DFT results

MoCl on O/Mo(110) at an O precoverage of 10.7 atoms/nm², A = 1.12 nm²
functional: rev-vdW-DF2
remark: this method missed its lab check on clean surfaces; the layer rearranges into a higher form than its reference, and a lower one may exist; the layer has a lower arrangement that the search missed
formation energy with Mo(s), HCl(g) and H2(g) as reference states: -0.07 eV
adsorption energy relative to that on the clean surface (positive = destabilized): 0.66 eV

SiI* → I* + Si* on the Si-terminated (110) surface of Mo3Si
functional: harmonic transition-state theory on optB88-vdW//rev-vdW-DF2
remark: the same calculation in rev-vdW-DF2 missed its lab check on barriers; the saddle has no imaginary mode on a rigid slab; the saddle is mainly another motion than the bond's breaking
200 °C forward rate constant, log10(k/s⁻¹): 10.0
300 °C forward rate constant, log10(k/s⁻¹): 10.4
400 °C forward rate constant, log10(k/s⁻¹): 10.7
base-10 logarithm of the per-site reverse rate constant in s⁻¹ at 300 °C and unit coverages: 7.0

dissociation of adsorbed CH3NCH2 into adsorbed CH3NCH and an adsorbed H atom on Si-terminated IrSi(011) (axes b < a < c)
functional: optB88-vdW//rev-vdW-DF2
remark: not checked against measurements
reaction energy for separately adsorbed reactants and products: -0.22 eV

Ag atom inserted into amorphous Ru70Ta30, largest interstitial voids as initial sites, relaxed, arithmetic mean over sites
functional: r²SCAN
remark: a learned potential made the glass
net Bader charge on Ag at the saddle point of the lowest-barrier jump: -0.40 e
atomic volume of Ag from Bader analysis, saddle point of the easiest hop: 15.8 Å3
m_Ag at the transition state (TS) of the lowest-barrier hop: 0.0 μB
d_min(Ag–X), X = any atom, at the lowest-energy-barrier saddle point: 2.56 Å

the gas-phase ion-pair formation e⁻ + NiBr(NH2) → Ni(NH2)⁺ + Br⁻ + e⁻
functional: PBE0-D3(BJ)//ωB97X-D3(BJ)
remark: not checked against measurements
0 K thermochemical threshold energy: 7.97 eV

Al self-interstitial diffusion along the Σ3 (111)[1-10] symmetric tilt GB in CsCl-type IrAl
functional: PBEsol
remark: not checked against measurements; the defect's lowest form includes an antisite, and might come apart
E_seg relative to the same defect in bulk IrAl (negative = bound): -8.06 eV

rutile O2Sn, fluorine substituting for oxygen
functional: DD-RSH-CAM
remark: a further charge may be stable; this method missed its lab check
q_max (stable charge states): 1 e
lowest stable net charge: 0.00 e

single Ru adatom on monolayer h-BN
functional: HSE06//r2SCAN+rVV10
remark: the same calculation in r2SCAN+rVV10 missed its lab check on barriers
adatom migration barrier for hopping in the most favorable direction: 0.302 eV

aqueous conversion of [Ta(C5H7O2)(OH)4] (octahedral, singlet, ligand bound by 2 carbonyl O) to [Ta(C5H7O2)(OH)4(H2O)] (pentagonal bipyramidal, singlet, ligand bound by 2 carbonyl O), balanced by liquid water; ligand, in any protonation state: acetylacetonate
functional: ωB97M-V/SMD//B3LYP-D4 with no outer waters
remark: not checked against measurements
ΔG° at 25 °C: 34.5 kJ mol⁻¹

gas-phase reaction WCl5 + Si(OH)(CH3)(OSiH3)2 → W(OSi(CH3)(OSiH3)2)Cl4 + HCl, second reactant: a molecular model of a silanol beside a methyl; surface modeled: a low-k organosilicate
functional: r2SCAN-D4//ωB97X-D3(BJ)
remark: not checked against measurements; strong spin-orbit coupling is left out
ΔrH(298 K): -50.4 kJ mol⁻¹

glassy InGaZnO4, defect-free
functional: r2SCAN ΔSCF
remark: such values missed their lab check; a learned potential made the glass
change in the mean binding-energy difference O 1s less Ga 2p (relative to crystalline β-Ga2O3, mean over 8 quenched samples): -0.25 eV
change in the mean binding-energy difference O 1s less Ga 2p (relative to crystalline β-Ga2O3, lowest of 8 quenched samples): -0.45 eV
change in the mean binding-energy difference O 1s less Ga 2p (relative to crystalline β-Ga2O3, highest of 8 quenched samples): -0.17 eV
spread (1 SD) of the change in the mean O 1s − Ga 2p core-level binding energy separation among 8 quenched structures: 0.09 eV
change in the mean binding-energy difference O 1s less In 3d (relative to crystalline In2O3, mean over 8 quenched samples): 0.14 eV
change in the mean binding-energy difference O 1s less In 3d (relative to crystalline In2O3, lowest of 8 quenched samples): 0.00 eV

cubic diamond (C), native carbon interstitial, charge -2, atom: C with 4 C at 1.33 to 1.60 Å, part of the defect
functional: HSE06 ΔSCF on r2SCAN geometries
remark: such values missed their lab check
EB(C 1s) − EB(C 1s, perfect crystal): -4.16 eV

bare Pt(111), reaction MoO2Cl2 → MoO2Cl* + Cl* at a full inhibitor layer of (dimethylamino)trimethylsilane (bound by SiMe3(NMe2) → SiC5H14N* + ½ H2; 1.8 per nm²), less one molecule per cell,, 1.67 nm² cell, gas at 10 Pa
functional: transition-state theory on optB88-vdW//r2SCAN+rVV10
remark: not checked against measurements; an unconfirmed saddle; the product can fall back, so it assumes a further step that takes 1 s; with estimated vibrations
base-10 logarithm of the per-site net rate in s⁻¹ at 250 °C, assuming no competing reactions: 3.3
base-10 logarithm of the per-site net rate in s⁻¹ at 400 °C, assuming no competing reactions: -0.3
base-10 logarithm of the per-site net rate in s⁻¹ at 550 °C, assuming no competing reactions: -2.6

porous organosilica glass (SiCOH) with Me/Si = 2/3 (simulation cell: Si27C18O45H54), reaction Si-O + H2 → Si-H + H-O of one molecule with one Si-O bond, representative scissile bond of 1.63 Å, attacked Si center bearing 3 O and 1 C, departing O 2-fold coordinated by Si with a bond angle of 133°
functional: r2SCAN+rVV10
remark: this method missed its lab check on reaction energies; the glass is a bond-switching model
reaction energy relative to the gas-phase molecule and the pristine glass (negative = exothermic): 1.27 eV

CF3 adsorbed on bare cubic TaN(100), distorted, coverage 0.65 per nm², reacted: split into CF2 (on Ta) and F (on Ta), 1 C-F bond opened
functional: vdW-DF2
remark: the same calculation in r2SCAN+rVV10 missed its lab check; the thin slab distorts; the surface is metastable, as it has a lower form; other products may be lower
ΔE_ads, reactive, from the gas phase (exothermic < 0): -4.45 eV

the gas-phase dissociative electron attachment e⁻ + Rh(CO)3 → Rh(CO)2⁻ + CO
functional: r2SCAN-D4//ωB97X-D3(BJ)
remark: not checked against measurements
0 K thermochemical threshold energy: -0.63 eV